DFT results

Calculations on a (1 1 0)-oriented orthorhombic Fe2CoCu surface (Pmmm) (film thickness 4.2 Å) with EAM (force field) yield a surface energy per unit area of 1.50 J m-2.